Computed values

bare β-Si3N4(0001), C atom (in CH3; bonded to 3 H, and to Si of the surface) of the adsorbed product of the step AlMe2(OiPr) → AlMe(OiPr)* + Me*, coverage 0.67 per nm² by r2SCAN on r2SCAN+rVV10 geometries (remark: the surface is metastable, as it has a lower form; the product may have lower forms) -> Bader effective charge of carbon in the ground state -0.79 e, C Bader charge (core-hole state, incl. hole charge) -1.44 e, change in adsorbate Bader electron population from the ground state to the core-hole state (overestimates electron transfer) 0.24